Simulation summary

crystal & symmetry & theory & mean atomic volume [Å^3/atom] \\
\hline
HfZrMg$_{10}$ & C2/m & MACE-MPA-0 (machine-learned potential) & 22.3 \\